Crystal  Space group  Case  Method  Remark  Result
4H-carborundum  P6₃mc  (O_C + V_Si) complex, 4H polytype, charge -2, on the Si site with 4 C at 1.88 to 1.89 Å and the C site with 4 Si at 1.88 to 1.90 Å, atom: O with 3 Si at 1.83 Å, part of the defect  r²SCAN  -  net Bader charge on O in the ground state -1.67 e
In-Ga-O in the amorphous phase (In:Ga at. ratio 1:2)  -  Ga atom (bonded to 5 O; 2.69 Å from the defect) at interstitial H (charge -1; as H on metal; nearest metals In at 1.9 Å, In at 1.9 Å, Ga at 2.7 Å, Ga at 2.8 Å and Ga at 3.3 Å)  r²SCAN  such values missed their lab check; a learned potential made the glass; usually not the lowest form at this charge; the sign means little, as η is near 1  ⁷¹Ga quadrupole coupling constant (C_Q) -16.3 MHz; asymmetry η_Q of the quadrupole coupling tensor 0.91